We ran r2SCAN, without spin-orbit coupling, over all directions on SnIn2ZnP4 [I-4] and found that its conduction-band effective mass is 0.10 m_e. We ran r2SCAN, without spin-orbit coupling, over all directions on chalcopyrite ZnSiAs2 and found that its conduction-band effective mass is 0.35 m_e.